Computed values

Within SCAN, Hg₆SeSTe₄ in Cm (remark: doubtful: it includes the strain energy of another functional's geometry) is found to have a formation energy per atom of -0.16 eV/atom.
cubic V<sub>3</sub>W in Fm-3m was studied in PET-OMat-S (machine-learned potential), where its formation energy per atom equals -0.04 eV/atom.